DFT results

DFT-HSE06 run on NaAgPdSe2 (Cmc2_1) finished: calculated band gap = 0.53 eV
DFT-HSE06 run on TlSnBr2F (P2_1/m) finished: calculated band gap = 3.26 eV